[harmonic transition-state theory on rev-vdW-DF2] reaction Ir(CH2CHCHCH2)(Cp)* → Ir(CH2CHCHCH2)* + (Cp)* on Ir(111) precovered with 5.6 NH per nm², in-plane cell area 1.61 nm² (remark: this method missed its lab check on clean surfaces' barriers; the layer has a lower arrangement that the search missed; counts from the reactant's rearranged layer; the top may be too high, as its layer is in a higher form than the reactant's; the search may have missed a lower arrangement of the layer; DFT didn't follow the whole path; may be too fast, as any rise to the separated fragments isn't counted): log10(reaction probability per collision from the gas) at 300 °C, site blocking by the layer ignored = -18.0
[harmonic transition-state theory on optB88-vdW//rev-vdW-DF2] SiCl2* → SiCl* + Cl* on F-precovered, Si-terminated Mo3Si(110) (14.8 F/nm²), in-plane cell area 1.35 nm² (remark: the same calculation in rev-vdW-DF2 missed its lab check on clean surfaces' barriers; the layer has a lower arrangement that the search missed; the barrier may be too high, as the path starts above the reactants' lowest state; the surface itself rearranges; counts from the reactant's rearranged layer; the top may be too high, as its layer is in a higher form than the reactant's; may include a further rebuilding of the surface; any barrier to entering the layer is left out; only an estimate, as no saddle converged): log10(reaction probability per collision from the gas) at 300 °C, site blocking by the layer ignored = -3.6
[harmonic transition-state theory on RPBE//rev-vdW-DF2] bond-breaking step CH3CH(CH3)OH* → CH3C(CH3)OH* + hydrogen adatom on ruthenium (0001) with a preadsorbed CH2CHCH2 density of 2.9 nm⁻², in-plane cell area 1.02 nm² (remark: any barrier to entering the layer is left out; may be too fast, as any rise to the separated fragments isn't counted): log10(reaction probability per collision from the gas) at 300 °C, site blocking by the layer ignored = -20.4
[harmonic transition-state theory on optB88-vdW//rev-vdW-DF2] the reaction SiHCl3* → SiCl3* + H* on Si-terminated TaSi2(10-12) precovered with 17.7 Ta per nm², 1.53 nm² cell (remark: the same calculation in rev-vdW-DF2 missed its lab check on clean surfaces' barriers; the layer has a lower arrangement that the search missed; the surface itself rearranges; the path may rise further; only an estimate, as no saddle converged; may be too fast, as any rise to the separated fragments isn't counted): log10 of the probability of reaction per surface impingement from the gas at 300 °C = 0.0